Compound & Space group & System & Functional & Remark & Result \\
\hline
NiAuBi$_2$ & #164 & constrained to the NiAuSn$_2$ lattice & HSE06 & doubtful: differences from other cells or methods may come from unequal k-meshes, smearings or other settings & minimum optical phonon frequency ω$_{min}$ at the Γ point (imaginary modes negative) 105.9 1/cm \\
AlB2-type NbB2 & P6/mmm & - & PBEsol+SOC & - & minimum optical phonon frequency ω$_{min}$ at the Γ point (imaginary modes negative) 435.4 1/cm \\
molybdenum trioxide & #173 & (10$\bar{1}$0) plane strained biaxially by -2.4% & r2SCAN & - & ΔE vs. the undeformed cell 8.642 meV per atom; average in-plane normal stress (+ tensile, − compressive) -4.867 GPa \\
Ag$_2$Ga$_2$S$_3$Te & #5 & ε$_{biax}$ = +1.5% in the (010) plane, all other strains zero & PBEsol & - & minimum optical phonon frequency ω$_{min}$ at the Γ point (imaginary modes negative) 29.81 1/cm \\
NbCo$_2$Pt & #225 & - & PBEsol & - & total magnetic moment per atom 0.2 μB per atom \\
NiRhF$_6$ & #148 & (0001) plane strained biaxially by -2.4% & PBEsol+DMFT & - & maximum PM-phase persistent d-shell moment 1.890 μ_B; max. instantaneous d moment 1.919 μ_B \\
tetragonal Ag$_{2}$BeS$_{4}$Sn & I-4 & - & PBEsol & - & c$_{13}$ 60.61 GPa; c$_{33}$ 83.85 GPa; c$_{44}$ 25.85 GPa; Poisson's ratio ν$_H$ in the Hill approximation 0.362; longitudinal sound velocity v$_l$ (polycrystalline) 4.570 km s⁻¹; S-wave velocity of the polycrystalline material 2.126 km s⁻¹ \\
TiCo2Pt & P4/mmm & -2.25% biaxial strain in the (001) plane & LDA (VWN) & - & density of states within about 0.2 eV of the Fermi energy 0.966 states/eV per atom; average band velocity magnitude at E$_F$ 2.357 10⁵ m/s; spin polarization ratio near the Fermi energy -54.58 %; largest single-site spin moment (m$_{max}$) 1.030 μ_B \\
HgZn4SSe4 & R3m & -1% biaxial strain in the (10-10) plane & MACE-MPA-0 (machine-learned potential) & - & volume per atom 24 Å3/atom \\
ZrZnInAl & #47 & - & LDA & - & density of states within about 0.2 eV of the Fermi energy 0.249 states/eV per atom; average band velocity magnitude at E$_F$ 8.265 10⁵ m/s \\
Sr$_3$Cu$_2$AgAs$_3$ & #155 & - & PBEsol & - & longitudinal sound velocity v$_l$ (polycrystalline) 4.378 km s⁻¹; S-wave velocity of the polycrystalline material 2.535 km s⁻¹; Debye temperature Θ$_D$ from the average sound velocity 295.8 K \\
Ga2B4As3Sb3 & P3m1 & -1% biaxial strain in the (0001) plane & M08-SO & - & theoretical band gap 2.8 eV \\